We ran PBE+D3(BJ) on an arsenic substitutional on carbon (AsC) in In₂CS (P3m1) (1 in 9) and found that its calculated energy gap between occupied and unoccupied states is 0.000 eV.
When a neutral magnesium monovacancy (VMg) in MgSnN₂ (P3m1) (under -2% of biaxial strain in the (0001) plane, 36-atom cell) is calculated with GGA-PBE, the calculated energy gap between occupied and unoccupied states is 0.000 eV.